DFT results

InSe, sheet, +0.75% biaxial strain in its plane by PBEsol → average nearest-neighbor distance 2.648 Å, out-of-plane distance between the outermost atoms 5.314 Å, shortest In–X distance (X in the first shell) 2.648 Å, maximum first-shell bond length around indium 2.777 Å
Al2Ag2CoTi (#38), on the lattice of TiCoPt2Al2 by PBE → average nearest-neighbor distance 2.580 Å, average distance from the Ag site to its 12 nearest neighbors 2.744 Å
Cu7InO4 (#10), +2% uniaxial strain along [001], other dimensions held by PBEsol → average nearest-neighbor distance 1.902 Å, shortest Cu–X distance (X in the first shell) 1.835 Å, maximum first-shell bond length around copper 1.881 Å
Sb6Al2N7P (#8), on the lattice of In6Al2N7P by PBE → average nearest-neighbor distance 2.087 Å, average distance from the Sb site to its first coordination shell 2.338 Å
NbWS3Te (#156), +2.4% biaxial strain in the (0001) plane, other dimensions held by PBE+D3(BJ) → average nearest-neighbor distance 2.498 Å, shortest W–X distance (X in the first shell) 2.444 Å, maximum first-shell bond length around tungsten 2.445 Å
MoW2O9 (#65), +2% biaxial strain in the (010) plane, other dimensions held by PBE → average nearest-neighbor distance 1.931 Å, shortest W–X distance (X in the first shell) 1.920 Å, maximum first-shell bond length around tungsten 1.950 Å
ordered Sn0.25Ge0.625Si0.125 (#156), +2.4% shear strain between [0001] and [11-20] by r2SCAN → average nearest-neighbor distance 2.504 Å, shortest Si–X distance (X in the first shell) 2.491 Å, maximum first-shell bond length around silicon 2.612 Å
Cu2Ni2Ir (#166), on the lattice of CoNi2Cu2 by PBEsol → average nearest-neighbor distance 2.444 Å, average distance from the Ir site to its 12 nearest neighbors 2.501 Å
Al3GaN2As2 (Fmm2), +3% shear strain between [001] and [010] by PBE → average nearest-neighbor distance 2.104 Å, shortest Ga–X distance (X in the first shell) 2.157 Å, maximum first-shell bond length around gallium 2.395 Å
NbSSe, atomically thin sheet, +1.5% uniaxial strain in its plane, at right angles to a shortest lattice vector by PBE → average nearest-neighbor distance 2.526 Å, out-of-plane distance between the outermost atoms 3.221 Å, shortest Nb–X distance (X in the first shell) 2.478 Å, maximum first-shell bond length around niobium 2.637 Å, in-plane transverse strain -0.505 %
Zr3CN (R3c), +3.6% biaxial strain in the (0001) plane, other dimensions held by PBE → average nearest-neighbor distance 2.339 Å, shortest Zr–X distance (X in the first shell) 2.332 Å, maximum first-shell bond length around zirconium 2.390 Å
MgSnO2, sheet by PBEsol → average nearest-neighbor distance 2.045 Å, out-of-plane distance between the outermost atoms 1.469 Å, unit cell dimension a 3.895 Å, average distance from the Mg site to its 4 nearest neighbors 1.980 Å
SnCdS2 (Pm), on the lattice of SnZnS2 by rVV10 → average nearest-neighbor distance 2.542 Å, average distance from the Cd site to its 3 nearest neighbors 2.517 Å
SnNiAg2 (#6), +3.6% biaxial strain in the (001) plane, other dimensions held by PBE → average nearest-neighbor distance 2.696 Å, shortest Sn–X distance (X in the first shell) 2.586 Å, maximum first-shell bond length around tin 3.420 Å
Bi2BaTe4, atomically thin sheet, on the lattice of PbBi2Te4 by PBEsol → average nearest-neighbor distance 3.150 Å, out-of-plane distance between the outermost atoms 11.91 Å, average distance from the Ba site to its 6 nearest neighbors 3.392 Å
Ti3CaBa2O9 (#164), on the lattice of Ba2SrTi3O9 by r2SCAN → average nearest-neighbor distance 2.142 Å, average distance from the Ca site to its 12 nearest neighbors 2.783 Å